compound; symmetry; case; method; result
(001) SrHN surface; Cmcm, orthorhombic; thickness t = 13.6 Å; TM; ionisation energy 2.61 eV
Sc2TaNbGe2; -; (001) film, about 15 Å thick, with Ti for the outermost Sc; DFT (PBEsol); "N(E) within ~0.2 eV of E_F 1.081 states/eV per atom; electron spin polarization in an energy window around E_F 14.65 %; largest single-site spin moment (m_max) 0.437 μ_B"